intermetallic Ag5Cu, (010)-cut slab, approximately 8 Å in thickness, {11-20}-oriented in the parent hexagonal frame, gold in place of the outermost silver
functional: HSE06
computed bandgap: 0.00 eV

Nb2WSe6 in C2/m
functional: HSE06+D3(BJ)
computed bandgap: 0.00 eV

intermetallic V4W5(100) surface in No. 139, d_slab = 9.2 Å
functional: PBEsol+DMFT
computed bandgap: 0.00 eV

intermetallic Ta8Pt(100) surface in No. 139, d_slab = 14.4 Å
functional: HSE06
computed bandgap: 0.00 eV

potassium calcium bismuth iodide KCaBiI6 in No. 149, (11-20) slab, d_slab = 7.9 Å
functional: r2SCAN
computed bandgap: 2.49 eV

intermetallic Ca2Ir2In(100) surface in No. 127, d_slab = 6.9 Å
functional: HSE06
computed bandgap: 0.00 eV

intermetallic MgAu2ZnAl in No. 156
functional: HSE06
computed bandgap: 0.00 eV

Ba8ZnGa2 in C2/m, (110) surface, 5.5 Å film
functional: HSE06
computed bandgap: 0.00 eV

Ti6RhNi5 in C2/m, (100) surface, 12.7 Å film
functional: r2SCAN
computed bandgap: 0.00 eV

MgScIrNi in F-43m, (110) surface, 4.4 Å film
functional: HSE06
computed bandgap: 0.00 eV

Bi4Se3O4 in No. 38
functional: GW (G0W0@HSE06)
computed bandgap: 1.45 eV

silver lead bromide Ag2PbBr4 in No. 12, (110) slab, d_slab = 12.7 Å
functional: HISS
computed bandgap: 3.83 eV

intermetallic CaZn(11-20) surface in No. 166, d_slab = 4.3 Å
functional: r2SCAN
computed bandgap: 0.00 eV

Nb2Mo2CN3(110) surface in No. 10, d_slab = 5.1 Å
functional: HSEsol
computed bandgap: 0.00 eV

intermetallic HfZn2Ga2 in No. 63
functional: r2SCAN
computed bandgap: 0.00 eV

zirconium niobium carbide Zr2Nb2C3 in No. 166, (11-20) slab, d_slab = 4.8 Å
functional: LDA
computed bandgap: 0.00 eV

PtAu3 in I4/mmm, (100) surface, 10.3 Å film
functional: HSE06
computed bandgap: 0.00 eV

KNaZnSe2, (001) film, about 8 Å thick (on the ordered crystal's own axes), with Te for the outermost Se
functional: HISS
computed bandgap: 3.07 eV

intermetallic TiRuPtAl(110) surface in No. 99, d_slab = 11.1 Å
functional: MS1
computed bandgap: 0.00 eV

niobium nickel germanide NbNiGe in No. 62, (010) slab, d_slab = 5.6 Å
functional: HSE06
computed bandgap: 0.00 eV

ordered Pb2BiI0.75Br0.25 in No. 166
functional: r2SCAN
computed bandgap: 0.00 eV

TlSe-type thallium indium telluride(101) surface, d_slab = 8.1 Å
functional: HSE06
computed bandgap: 1.38 eV
experiment: bulk TlInTe2 (I4/mcm): band gap 0.86 eV (indirect)

hafnium palladium silicide HfPdSi in No. 189, (10-10) slab, d_slab = 13.2 Å
functional: HISS
computed bandgap: 0.00 eV

bismuth selenide bromide in No. 156, two-dimensional crystal, 4 layers thick
functional: sX-LDA
computed bandgap: 1.07 eV
experiment: bulk BiSeBr (Pnma): optical gap 1.54 eV (light polarised E perpendicular to c)